Simulation summary

| Compound | Space group | Theory | Result |
|---|---|---|---|
| monoclinic AgNiSe3 | C2/m, monoclinic | DFT (r2SCAN) | stiffness matrix element C44 17.8 GPa; stiffness matrix element C55 20.7 GPa; stiffness matrix element C66 25.7 GPa; stiffness matrix element C15 0.3 GPa; stiffness matrix element C25 -3.9 GPa; stiffness matrix element C35 -0.2 GPa |
| hexagonal Sc2MnNi3 | P63/mmc, hexagonal | DFT (r2SCAN) | stiffness matrix element C11 234 GPa; stiffness matrix element C12 69.0 GPa; stiffness matrix element C13 78.7 GPa; stiffness matrix element C33 245 GPa; stiffness matrix element C44 45.1 GPa |